optB88-vdW run on Hf4TiVN4 [Cm] (remark: doubtful: it includes the strain energy of another functional's geometry) finished: E_mix (ref. Hf2TiN2 and Hf2VN2, both C2/m) = 7.639 meV atom⁻¹